First-principles data

crystal & space group & case & method & unit cell dimension a [Å] & unit cell dimension c [Å] & density [g/cm³] & mean NN distance [Å] & minimum first-shell coordination distance d_min of Ta [Å] & longest Ta–neighbour distance in the first coordination sphere [Å] \\
\hline
TaWN2 & P3m1 & -1% uniaxial strain parallel to [0001] & r2SCAN & 3.069 & 6.111 & 13.09 & 1.961 & 1.969 & 2.066 \\